formula	system	method	remark	F 1s binding energy (referenced to the vacuum level of the adsorbate-free surface, calibrated to one measured line) [eV]
amorphous Al2O3 with 7.2 OH per nm²	F atom (in ClF; bonded to Cl) of reacted ClF3 (split into ClFO (with O from the slab, with no bond to the surface) and 2 × F (on Al)), coverage 0.90 per nm²	PBEsol ΔSCF on r²SCAN+rVV10 geometries	its lab check passed, but had no case like this; one small patch, and a learned potential made the glass; the surface is metastable, as it has a lower form; other products may be lower; less sure, as electrons probably drifted into a level that the hole pulls down	690.61
clean (-111) face of HfO2 in the monoclinic phase	F atom (bonded to Hf of the surface; F-surface Hf 2.03 Å) of reacted NF3 (split into NO (with O from the slab, with no bond to the surface) and 3 × F (on Hf)), surface coverage 0.76 nm⁻²	HSE06 ΔSCF on r²SCAN+rVV10 geometries	its lab check passed, but had no case like this; other products may be lower	689.11
F-covered Si(100)-p(2×1) with all dimers doubly occupied (one F per dimer Si)	surface F atom (bonded to B of the adsorbate; 0.5 Å above the adsorbate-free surface's top heavy atom) beside reacted BCl3 (split into BCl2F (with F from the slab, with no bond to the surface) and Cl (on Si)), surface coverage 0.85 nm⁻²	PBEsol ΔSCF on r²SCAN+rVV10 geometries	its lab check passed, but had no case like this; other products may be lower	692.87
TMS-functionalized α-cristobalite SiO2(101) with 2.4 O-TMS and 2.4 OH per nm²	F atom (bonded to Si of the surface) of reacted F2 (split into F (on Si) and CH3F (with CH3 from the slab, with no bond to the surface)), surface coverage 0.61 nm⁻²	r²SCAN ΔSCF on r²SCAN+rVV10 geometries	its lab check passed, but had no case like this; one of several forms of this termination; other products may be lower	691.26